According to DFT (PBEsol), the (001) surface of CoTeO3 [Pnma] (10.5 Å film) (remark: not the ground state) has a surface energy of 0.6 J/m2.
According to HISS, an O8 Si1 Sr1 V2(10-10) slab [P-3] (film 13.8 angstroms in thickness) (remark: doubtful: it includes the strain energy of another functional's geometry) has a surface energy of 0.8 J/m2.
According to DFT (r2SCAN), a Cu4 La5 Zn1(101) slab [P4/mmm] (film 10.6 angstroms in thickness) has a surface energy of 1.1 J/m2.
According to hybrid DFT (HSE06), a Ga1 O3 V1(010) slab [Cmcm] (film 18.1 angstroms in thickness) (remark: not the ground state; doubtful: the cells may be in different spin or electronic states, so their differences needn't come from the stated change) has a surface energy of 0.8 J/m2.
According to DFT (PBEsol), an Ag1 Ba1 Sb1 Se3(110) slab [P2_1/m] (film 11.3 angstroms in thickness) has a surface energy of 0.4 J/m2.
According to SevenNet-0 (machine-learned potential), the (101) surface of Ti2Co2In [P4/mbm] (10.7 Å film) has a surface energy of 1.5 J/m2.
At the BEEF-vdW level, an Al1 Co1 Ti1(100) slab [I4mm] (film 7.0 angstroms in thickness) (remark: doubtful: it includes the strain energy of another functional's geometry) shows a surface energy of 2.4 J/m2.
At the r2SCAN+SOC level, the (100) surface of YAu2Ga2 [I4/mmm] (6.0 Å film) shows a surface energy of 1.2 J/m2.
At the DFT (PBEsol) level, the (110) surface of TaW2Mo [F-43m] (9.0 Å film) shows a surface energy of 3.3 J/m2.
According to PET-MAD-S 1.6 (machine-learned potential), the (001) surface of NaCdAs [Pnma] (12.0 Å film) has a surface energy of 0.5 J/m2.
At the PET-OMAD-S (machine-learned potential) level, the (100) surface of AuSn [Pnma] (4.3 Å film) shows a surface energy of 0.6 J/m2.
According to PET-OMat-S (machine-learned potential), an Au1 Sb1 Sn3(010) slab [P2_1/c] (film 8.9 angstroms in thickness) has a surface energy of 0.3 J/m2.
At the MACE-MPA-0 (machine-learned potential) level, an Ag4 Cu1 La5(101) slab [P4/mmm] (film 3.6 angstroms in thickness) shows a surface energy of 0.8 J/m2.
According to HISS, a Mo1 Ta1 W5(100) slab [Fmm2] (film 7.9 angstroms in thickness) (remark: doubtful: it includes the strain energy of another functional's geometry) has a surface energy of 4.5 J/m2.
At the DFT (PBEsol) level, the (11-20) surface of Sr2PdAl [R3m] (17.4 Å film) shows a surface energy of 0.7 J/m2.
At the PET-MAD-S 1.6 (machine-learned potential) level, a Ba1 Cu1 Mg1(100) slab [P4/nmm] (film 8.7 angstroms in thickness) shows a surface energy of 0.7 J/m2.
According to EAM (force field), a Mo1 Pt4 W1(110) slab [P4/mmm] (film 3.9 angstroms in thickness) has a surface energy of 2.3 J/m2.
According to DFT (LDA), a Ge2 La1 Li1(001) slab [Pnma] (film 21.5 angstroms in thickness) (remark: doubtful: it includes the strain energy of another functional's geometry) has a surface energy of 1.1 J/m2.
At the rev-vdW-DF2 level, the (11-20) surface of LaHg2 [P6/mmm] (12.5 Å film) (remark: doubtful: it includes the strain energy of another functional's geometry) shows a surface energy of 1.0 J/m2.
According to hybrid DFT (HSE06), an In1 Nb3(110) slab [P4/mmm] (film 4.8 angstroms in thickness) (remark: doubtful: it includes the strain energy of another functional's geometry) has a surface energy of 1.9 J/m2.
According to r2SCAN+rVV10, the (10-11) surface of YNi6Ge6 [P6/mmm] (11.5 Å film) (remark: doubtful: it includes the strain energy of another functional's geometry) has a surface energy of 1.5 J/m2.
At the hybrid DFT (HSE06) level, a Cd6 S1 Se4 Te1(100) slab [C2] (film 19.4 angstroms in thickness) shows a surface energy of 0.3 J/m2.
At the PET-OMat-S (machine-learned potential) level, a Fe1 Pt1 Sc2(110) slab [P4/mmm] (film 4.5 angstroms in thickness) shows a surface energy of 1.2 J/m2.
At the DFT (r2SCAN) level, the (11-20) surface of Hf3TiP4 [P3m1] (3.6 Å film) shows a surface energy of 1.3 J/m2.